Calculated properties

When substitutional Hf at the Ru site 1.3 Å below the Al-terminated RuAl(100) surface is calculated with rev-vdW-DF2, the Hf height above the topmost atoms of the clean surface is -1.34 angstrom, the displacement Δr of Hf from its nominal lattice site is 0.08 angstrom, the nearest-neighbor Hf–Ru distance is 2.74 angstrom, the nearest-neighbor Hf–Al distance is 2.75 angstrom, the QTAIM charge of Hf is 1.02 e and the largest atomic displacement in the host lattice is 0.28 angstrom.
When Hf in place of one Nb atom 2.2 Å below the Nb(110) surface is calculated with rev-vdW-DF2, the Hf height above the topmost atoms of the clean surface is -2.23 angstrom, the displacement Δr of Hf from its nominal lattice site is 0.02 angstrom, the nearest-neighbor Hf–Nb distance is 2.87 angstrom, the QTAIM charge of Hf is 0.72 e and the largest atomic displacement in the host lattice is 0.11 angstrom.
We ran rev-vdW-DF2 on Al/Ir-terminated IrAl(110) with one Ir atom 0.3 Å below the surface replaced by Hf and found that its Hf height above the topmost atoms of the clean surface is -0.02 angstrom, its displacement Δr of Hf from its nominal lattice site is 0.23 angstrom, its nearest-neighbor Hf–Ir distance is 2.68 angstrom, its nearest-neighbor Hf–Al distance is 2.82 angstrom, its QTAIM charge of Hf is 1.29 e and its largest atomic displacement in the host lattice is 0.34 angstrom.
We ran rev-vdW-DF2 on Hf_Si in CsCl-type RuSi(110) (Ru/Si termination, site depth 4.2 Å) and found that its Hf height above the topmost atoms of the clean surface is -4.17 angstrom, its displacement Δr of Hf from its nominal lattice site is 0.05 angstrom, its nearest-neighbor Hf–Ru distance is 2.60 angstrom, its nearest-neighbor Hf–Si distance is 2.93 angstrom, its QTAIM charge of Hf is 1.45 e and its largest atomic displacement in the host lattice is 0.16 angstrom.
We ran rev-vdW-DF2 on one hafnium atom incorporated on the molybdenum sublattice of tetragonal MoSi2 at 3.1 Å below the silicon-terminated (112) face and found that its Hf height above the topmost atoms of the clean surface is -2.87 angstrom, its displacement Δr of Hf from its nominal lattice site is 0.20 angstrom, its nearest-neighbor Hf–Si distance is 2.68 angstrom, its nearest-neighbor Hf–Mo distance is 3.07 angstrom, its QTAIM charge of Hf is 1.20 e and its largest atomic displacement in the host lattice is 0.55 angstrom.
When Al/Co-terminated CoAl(110) with one Co atom 4.1 Å below the surface replaced by Hf is calculated with rev-vdW-DF2, the Hf height above the topmost atoms of the clean surface is -3.98 angstrom, the displacement Δr of Hf from its nominal lattice site is 0.16 angstrom, the nearest-neighbor Hf–Al distance is 2.62 angstrom, the nearest-neighbor Hf–Co distance is 2.66 angstrom, the QTAIM charge of Hf is 0.79 e and the largest atomic displacement in the host lattice is 0.34 angstrom.
When Al/Sc-terminated Al3Sc(111) with one Sc atom 2.6 Å below the surface replaced by Hf is calculated with rev-vdW-DF2, the Hf height above the topmost atoms of the clean surface is -2.63 angstrom, the displacement Δr of Hf from its nominal lattice site is 0.04 angstrom, the nearest-neighbor Hf–Al distance is 2.85 angstrom, the QTAIM charge of Hf is 0.64 e and the largest atomic displacement in the host lattice is 0.03 angstrom.
We ran rev-vdW-DF2 on Hf_Pt in Pt(111) (site depth 2.3 Å) and found that its Hf height above the topmost atoms of the clean surface is -2.16 angstrom, its displacement Δr of Hf from its nominal lattice site is 0.15 angstrom, its nearest-neighbor Hf–Pt distance is 2.75 angstrom, its QTAIM charge of Hf is 1.83 e and its largest atomic displacement in the host lattice is 0.07 angstrom.